Calculated properties

Q: What does ωB97X-D3(BJ) give for gaseous MoHF3⁺ (doublet, cation of: trifluorohydridomolybdenum)?
A: The θ_max(F–Mo–H) is 100 degrees.